{"formula": "sodium tungstate", "sg": "Fd-3m, no. 227", "case": "H interstitial defect", "xc": "r2SCAN, against HSE06's band edges", "depth of the donor charge transition level from the CBM [eV]": 2.52, "acceptor level above the VBM [eV]": 4.24, "depth ΔE of the deepest defect level from the closer of E_c and E_v [eV]": 2.52, "formation energy of H_i⁺ at the VBM relative to H2 gas [eV]": -1.85}
{"formula": "Ga2Si5O13", "sg": "C2/c, no. 15", "xc": "HSE06", "computed direct band gap [eV]": 6.74}
{"formula": "Ti7S6(0001)", "sg": "P63/mmc, no. 194", "xc": "r2SCAN+D4", "γ_surf [J m-2]": 0.21}
{"formula": "kyawthuite (bismuth antimonate)", "sg": "C2/c, no. 15", "xc": "HSE06", "computed E_g [eV]": 4.26}
{"formula": "BiAl2O3F3", "sg": "Pnma, no. 62", "xc": "r2SCAN+D4", "ΔE_f [eV/atom]": -2.96}
{"formula": "lithium zirconium nitride", "sg": "P-3m1, no. 164", "xc": "r2SCAN+D4", "atomic volume [Å³ per atom]": 10.0}
{"formula": "ordered In0.25Ga0.75Sb0.75As0.25", "sg": "Pmn21, no. 31", "xc": "r2SCAN+rVV10", "atomic volume [Å³ per atom]": 28.3}
{"formula": "Ta2MnAl3", "sg": "P63/mmc", "case": "(11-22) surface", "xc": "r2SCAN", "E_vac − E_F [eV]": 4.33}
{"formula": "Sc4TlPbB6", "sg": "P3m1", "case": "(0001) surface", "xc": "r2SCAN", "γ_surf [J m-2]": 0.42}
{"formula": "gallium phosphate", "sg": "P21/c, no. 14", "xc": "derived from a search for surface states (r2SCAN)", "fraction of the bulk semilocal band gap retained at the surface [%]": 96}
{"formula": "Cr3B5", "sg": "P-62m, no. 189", "xc": "r2SCAN", "D_calc [g/cc]": 5.67, "energy relative to competing phases [meV/atom]": 81, "atomisation energy per atom [eV/atom]": 5.46, "total DOS at the Fermi energy [per eV per atom]": 0.37}
{"formula": "YScSiS", "sg": "Cmcm, no. 63", "xc": "PBEsol", "total magnetic moment per atom [μB/atom]": 0.00}
{"formula": "Co3IrPd4", "sg": "P4mm, no. 99", "xc": "r2SCAN", "D_calc [g/cc]": 12.22, "energy relative to competing phases [meV/atom]": 41, "atomisation energy per atom [eV/atom]": 4.69, "total DOS at the Fermi energy [per eV per atom]": 0.73}
{"formula": "CsAg2PaTe2S2", "sg": "C2/m, no. 12", "xc": "HSE06", "computed E_g [eV]": 0.93}
{"formula": "Hf4NbC4N", "sg": "Imm2, no. 44", "xc": "r2SCAN", "computed E_g [eV]": 0.00}
{"formula": "Ca5Ag12CdTe12", "sg": "P-31m, no. 162", "xc": "HSEsol", "computed band gap including spin-orbit coupling [eV]": 0.52, "D_calc [g/cc]": 6.59, "energy relative to competing phases [meV/atom]": 16}
{"formula": "Y(SeH)Se", "sg": "Pmn21", "xc": "the study of doping limits (r2SCAN, against HSE06's band edges)", "p-type Fermi-level pinning energy above the valence-band maximum [eV]": 0.60, "E_CBM − E_pin for n-type doping [eV]": 1.45, "lower of the n-type and p-type doping limits [eV]": 0.60}
{"formula": "Cr7IrTa8O32", "sg": "P-1, no. 2", "xc": "r2SCAN+U", "shear elastic modulus [GPa]": 110, "Young's modulus E [GPa]": 276}
{"formula": "AgAlSiTe4", "sg": "I-4, no. 82", "xc": "evGW0 from r2SCAN", "minimum vertical QP gap in eigenvalue-only self-consistent GW with fixed W (evGW0) [eV]": 2.75}
{"formula": "NiSc8In22TcS48", "sg": "R3, no. 146", "xc": "r2SCAN", "ΔE_f [eV/atom]": -1.06}
{"formula": "Hf3CO4", "sg": "Pnma, no. 62", "xc": "r2SCAN", "total magnetic moment per atom [μB/atom]": 0.00}
{"formula": "CsNb6P3S6", "sg": "P-62m, no. 189", "xc": "a learned potential, on slabs that it relaxed and DFT didn't", "weighted surface energy ⟨γ⟩ from the Wulff construction (slabs optimised with an ML potential, not with DFT) [J m-2]": 0.69, "area fraction of the dominant facet family in the Wulff shape (MLIP-relaxed slabs, no DFT relaxation) [%]": 59, "flatness of the Wulff construction from slabs optimized with a machine-learned interatomic potential and not with DFT": 3.57, "elongation of the equilibrium crystal shape from slabs relaxed with a machine-learned potential rather than DFT": 1, "sphericity Ψ of the Wulff construction from slabs optimized with a machine-learned interatomic potential and not with DFT": 0.73}
{"formula": "ordered Ge0.5Si0.5(01-13)", "sg": "P-3m1, no. 164", "xc": "r2SCAN", "remark": "may be polar", "γ_surf [J m-2]": 1.35}
{"formula": "rubidium dititanate", "sg": "Cmce, no. 64", "xc": "r2SCAN", "total magnetic moment per atom [μB/atom]": 0.00}
{"formula": "ThNi3(100)", "sg": "Pmma, no. 51", "case": "spin polarisation off", "xc": "r2SCAN+rVV10", "γ_surf [J m-2]": 1.94}
{"formula": "Cs2Ni5Al2O6(AsO4)2(001)", "sg": "P-1, no. 2", "xc": "r2SCAN+U+rVV10", "γ_surf [J m-2]": 0.18}
{"formula": "SrLa2Cu2O7", "sg": "I4mm", "case": "neutral O vacancy, O-rich", "xc": "r2SCAN", "formation energy E_f [eV]": 0.86}
{"formula": "NpNbC2", "sg": "R-3m", "xc": "r2SCAN", "weighted surface energy γ̄ (Wulff shape) [J m-2]": 1.50, "degree of flatness of the equilibrium particle shape": 1, "elongation of the Wulff shape": 1.06, "formation energy E_f of 5 nm NPs [eV/atom]": -0.355}
{"formula": "Nb3Sb2Te5", "sg": "I-43m, no. 217", "xc": "r2SCAN+rVV10", "D_calc [g/cc]": 8.03, "energy relative to competing phases [meV/atom]": -21, "atomisation energy per atom [eV/atom]": 4.30}
{"formula": "Tm3GaO6", "sg": "Cmc21", "xc": "r2SCAN", "remark": "4f moments left out", "total magnetic moment per atom [μB/atom]": 0.00}
{"formula": "Hf2N2Te", "sg": "C2/c, no. 15", "xc": "HSE06", "computed direct band gap [eV]": 2.13, "computed band gap including spin-orbit coupling [eV]": 1.95}
{"formula": "Ge6Si6PoS23", "sg": "P1, no. 1", "xc": "r2SCANh", "computed E_g [eV]": 2.47}